Calculated properties

PBE0-1/3 predicts that CrGaSe3 (space group Cmc21) has a calculated band-gap energy of 2.24 eV.

r2SCAN+D3(BJ)-ATM predicts that a (1 1 0)-oriented surface of HfO4W (space group I4_1md) (7.2 Å film) has a calculated band-gap energy of 0.30 eV.

hybrid DFT (HSE06) predicts that Ce2Cu2In (space group P4/mbm) has a calculated band-gap energy of 0.00 eV.

HSEsol gives BiIr2SbSe2 (space group P2_1) a calculated band-gap energy of 1.38 eV.

B3LYP predicts that Cd6S5Se (space group Cm) has a calculated band-gap energy of 1.97 eV.

HSE12 gives SrLaNiO4 (space group I4mm) a calculated band-gap energy of 0.00 eV.

hybrid DFT (HSE06) predicts that CsMoO6Te (space group P312) (remark: doubtful: the cells may differ in a second way, such as a distortion that only some of them made, so their differences needn't come from the stated change) has a calculated band-gap energy of 0.00 eV.

hybrid DFT (HSE06) gives a (1 1 0)-oriented surface of Au4Ga2Y3 (space group C2/m) (8.2 Å film) a calculated band-gap energy of 0.00 eV.